When the band of the torsion of OH bonded to Si (one mode per cell) at the reacting site before the step O-MoCl4* + BEt3 → O-MoEtCl3* + BEt2Cl (earlier: MoCl5 binds at O-H and loses Cl as HCl) on OH-terminated α-cristobalite SiO$_{2}$(101) with 4.9 single Si-OH groups per nm² (1.6 nm² surface cell) is calculated with rev-vdW-DF2 (remark: not checked against measurements), the infrared intensity (per cell, field normal to the surface) is 0.0 km/mol.